First-principles data

compound & symmetry & theory & result \\
\hline
LuCu$_{2}$As$_{2}$ & P$\bar{3}$m1 & DFT-PBEsol & D$_{calc}$ 8.589 g/cc; mean nearest-neighbor separation 2.475 Å; lattice parameter a 3.995 Å; c 6.320 Å; mean bond length between the Lu site and its 6 nearest neighbours 2.820 Å \\
Zr$_{2}$FeIr$_{2}$CoGa$_{2}$ & P$\bar{4}$m2 & DFT-PBEsol & D$_{calc}$ 11.66 g/cc; mean nearest-neighbor separation 2.667 Å; lattice parameter a 4.349 Å; c 6.182 Å; mean bond length between the Zr site and its 8 nearest neighbours 2.668 Å \\